Calculations on the (001) surface of Pb5Sn2Se7 (C2/m, #12) (9.5 Å thick layer) with HSE06 hybrid DFT yield an electron affinity χ of 3.85 eV.